DFT results

* isolated neutral Ni–Ru atom pair, lowest electronic state found, relative to the separate atoms: scalar-relativistic MP2 (remark: not checked against measurements; less sure, as one determinant describes the pair poorly; far from CCSD(T), as second order isn't enough) two-body interaction energy at 1.3 Å separation 20.58 eV
* gas-phase reaction CoCl2(NH2Me) → CoCl2 + MeNH2: a collision-limit estimate on ωB97M(2)//PBE0-D3(BJ) (remark: not checked against measurements) log10 k∞ (s⁻¹), upper bound, 200 °C 3.6, log10 k∞ (s⁻¹), upper bound, 300 °C 5.9, log10 k∞ (s⁻¹), upper bound, 400 °C 7.5
* aqueous [TiCl(OH)(H2O)4]²⁺, octahedral, singlet: ωB97M-V/SMD//B3LYP-D4 with no outer waters HOMO energy -11.451 eV, LUMO eigenvalue (state may have diffuse character) -1.415 eV, continuum-model energy of solvation -987.7 kJ mol⁻¹, dipole moment in the center-of-mass frame 15.44 D
* CH₃CH₂CH₂* → CH₃CHCH₂* + H* on the Si-terminated CoSi₂(111) surface: harmonic transition-state theory on optB88-vdW//rev-vdW-DF2 (remark: the same calculation in rev-vdW-DF2 missed its lab check on barriers) log₁₀ of the forward rate constant kf (s⁻¹) at 200 °C 1.3, log₁₀ of the forward rate constant kf (s⁻¹) at 300 °C 3.3, log₁₀ of the forward rate constant kf (s⁻¹) at 400 °C 4.7, base-10 logarithm of the per-site reverse rate constant in s⁻¹ at 300 °C and unit coverages 9.2